First-principles data

Compound & Space group & Method & Net magnetic moment [μB per atom] & experimental value \\
\hline
Fe2Co & C2/m & r²SCAN & 2.44 & - \\
TaFeNiRh & Pmmm, #47 & r²SCAN & 0.47 & - \\
YMn6Sn6 & P6/mmm & r²SCAN & 1.60 & - \\
Zr5FeAu2 & Pbam & r²SCAN & 0.00 & - \\
Li$_{4}$CoFe$_{3}$(PO$_{4}$)$_{4}$ & Pm, #6 & r2SCAN+U & 0.04 & - \\
MoFe$_{2}$Ni$_{9}$ & P4/mmm, #123 & r²SCAN & 0.92 & - \\
V3Ni12Ga & P4/mmm & r²SCAN & 0.00 & - \\
Cs$_{4}$BaPu$_{3}$O$_{12}$ & R$\bar{3}$, #148 & r2SCAN+U & 0.00 & - \\
SrRuO3 & P63mc & r²SCAN & 0.00 & SrRuO3 (orthorhombic): saturation moment per atom 0.28 μB (low temperature) \\
La$_{5}$PdBi$_{2}$ & Pnma, #62 & r2SCAN+rVV10 & 0.15 & - \\
Ca8Mn6Ti2O23 & Pmm2 & r2SCAN+U & 0.02 & - \\
MnBe$_{12}$ & I4/mmm, #139 & r²SCAN & 0.16 & - \\
CsCuUSe$_{3}$ & Cmcm, #63 & r2SCAN+rVV10 & 0.33 & - \\
FeRu6Ga5 & Cmmm & r²SCAN & 0.00 & - \\
LaNi$_{3}$Ir$_{2}$ & P6/mmm, #191 & r²SCAN & 0.00 & - \\
Zr$_{2}$VTe$_{4}$ & C2/m, #12 & r2SCAN+rVV10 & 0.00 & - \\
Cu$_{2}$CoF$_{6}$ & Cc, #9 & r2SCAN+U & 0.00 & - \\
Sr$_{6}$FeTi$_{3}$O$_{14}$ & P4mm, #99 & r2SCAN+U & 0.17 & - \\
La$_{5}$Si$_{4}$ & P4$_{1}$2$_{1}$2, #92 & r²SCAN & 0.22 & - \\
CdRuCl$_{6}$ & C2/m, #12 & r2SCAN+rVV10 & 0.00 & - \\
SrBiFeO$_{4}$ & P2$_{1}$/m, #11 & r2SCAN+U & 0.00 & - \\
Sc$_{3}$HfFe$_{8}$ & R3m, #160 & r²SCAN & 1.14 & - \\
RbPuNbO$_{6}$ & C2, #5 & r2SCAN+U & 0.22 & - \\
VIBr$_{3}$ & Pmn2$_{1}$, #31 & r2SCAN+U+rVV10 & 0.20 & - \\
Cu$_{3}$MgMn$_{4}$O$_{12}$ & Im$\bar{3}$, #204 & r2SCAN+U & 0.45 & - \\
SrMoF$_{6}$ & C2/m, #12 & r2SCAN+U & 0.00 & - \\
NbVAl$_{2}$ & I4/mmm, #139 & r²SCAN & 0.00 & - \\
TiVCr & Imma, #74 & r²SCAN & 0.00 & - \\
Zr$_{3}$Co$_{2}$PdAl$_{3}$ & P$\bar{6}$2m, #189 & r²SCAN & 0.00 & - \\
GdScO$_{3}$ (gadolinium scandium oxide) & Imma, #74 & r²SCAN & 0.00 & - \\
Sc$_{2}$ZrIn & I$\bar{4}$m2, #119 & r²SCAN & 0.00 & - \\
Mn$_{3}$Ni$_{9}$Ga$_{3}$Al & Pm$\bar{3}$m, #221 & r²SCAN & 0.95 & - \\